bare Ta(110), surface Ta atom (bonded to 10 Ta, and to Si of the adsorbate; level with the adsorbate-free surface's top heavy atom) beside the adsorbed product of the step SiH2Cl2 → SiH2Cl* + Cl*, coverage 0.81 per nm² by r²SCAN on r²SCAN+rVV10 geometries (remark: the product may have lower forms) → ground-state partial charge on Ta from Bader analysis 0.09 e, Bader charge of Ta with the core hole (hole charge included) -0.65 e